crystal, space group, system, theory, work function [eV]
YZnSn₂(100) slab, "P4/nmm, tetragonal", 6.5 Å film, r²SCAN+SOC, 4.21